[B3LYP] Cs2AgYBr6 in P4/mmm, P4/mmm order with 33% unlike pairs: theoretical E_g = 1.71 eV
[HSE06@PBE] ordered Ba0.5Sr0.5HfO3 in P4/mmm, P4/mmm order with 33% unlike pairs: theoretical E_g = 5.39 eV